Calculated properties

We ran DFT (r2SCAN) on a nearest-neighbor Ge$_{Si}$–H$_{i}$ pair in 4H-silicon carbide (P6$_3$mc) (k-type Si site, M = 0 μB (q = +1), M = 1 μB (q = 0), metastable structure at q = +1) (remark: a lower electronic state was found; one charge is never the lowest (negative U); one vibration describes it poorly; such barriers missed their lab check, and real ones can be far lower) and found that its hole capture barrier E$_b$ (classical, CCD, initial charge state q = 0) is 0.13 eV.
When the band of the bend of SiH bonded to Ge and two Si (2 modes per cell) at the reacting site before the step H* + H* → H2(g) (at two bonded surface atoms (Ge-H and Ge-H)) on Si(110):H (computational cell 1.3 nm² in area) is calculated with rev-vdW-DF2 (remark: not checked against measurements), the IR intensity per cell from the dynamic dipole normal to the surface is 0.9 km/mol.
We ran ωB97M-V/SMD//B3LYP-D4 on the third intermediate in the aqueous cleavage of the Ge-O bond of Ge(OGeH3)2(OH)-OGeH3 (a cluster model of GeO2) by HF (3 further explicit waters, etchant at 1 mol/L, associative path; at this point: adduct) and found that its bond order (Wiberg) of the Ge–O linkage to the departing fragment is 0.41, its IAO net charge q(Ge) of the central atom is 1.75 e, its leaving O atom charge (IAO) is -0.78 e and its Wiberg bond order of the new Ge–F bond is 0.49.
When the etch step *Sn + *OH + HF(g) + HF(g) → *Sn-F + HF(g) + H2O(g) (HF turning OH into H2O, with a second HF as the proton's relay) on hydroxylated rutile SnO2(110), with 4.7 terminal OH and 4.7 bridging OH per nm² (1.29 nm² cell) is calculated with rev-vdW-DF2//r2SCAN+rVV10 (remark: not checked against measurements; sensitive to the slab's thickness), the intrinsic activation barrier (referenced to the adsorbed reactants) is 0.77 eV, the transition-state energy relative to the separated reactants is -0.37 eV, the reverse activation energy relative to the adsorbed products is 0.92 eV and the overall energy barrier (largest increase from any state to a subsequent one, including desorption) is 1.11 eV.
When a normal Ge–Ge bond carrying an added N atom close to the Ge(001)/GeO$_2$ interface (distance from interface 1 into the Ge: 1.1 Å) is calculated with hybrid DFT (HSE06) (remark: one site in one model), the net spin moment, q = 0 is 1 μ_B, the d$_{min}$ of the N atom (bond to Ge, q = 0) is 1.860 Å, the IAO charge of the N atom, charge state 0 is -0.91 e and the largest Hirshfeld atomic magnetic moment, on Ge, in charge state 0 is 0.41 μ_B.
We ran CCSD(T)//ωB97X-D3(BJ) on gaseous MoCpCl2 (name: dichloro(cyclopentadienyl)molybdenum) (remark: not checked against measurements) and found that its vertical IP is 7.57 eV, its first adiabatic ionization energy is 7.26 eV, its E(neutral) − E(anion) with both at the neutral equilibrium geometry is 1.61 eV, its EA (adiabatic) is 1.82 eV and its anion vertical detachment energy is 1.98 eV.
When the elementary step Si$_3$H$_8$* → SiH$_3$SiHSiH$_3$* + H* on the Si termination of Mo$_3$Si(110) at 14.8 nm⁻² F precoverage (slab area 1.35 × 10⁻¹⁴ cm² per cell) is calculated with harmonic transition-state theory on RPBE//rev-vdW-DF2 (remark: the surface itself rearranges; the layer rearranges into a lower form than its reference; counts from the reactant's rearranged layer; may include a further rebuilding of the surface), the base-10 logarithm of the per-site reverse rate constant in s⁻¹ at 300 °C and unit coverages is 3.8.
We ran DFT (r2SCAN) on a nearest-neighbor Ti$_{Mg}$–H$_{i}$ pair in MgO (magnesium oxide) (lowest-energy configuration for each charge state) (remark: not checked against measurements) and found that its ΔV$_{rel}$ (q = -1, E$_F$ = E$_V$) is 12.6 Å3 and its relaxation volume of the defect with charge -1, electron chemical potential at the CBM is 2.8 Å3.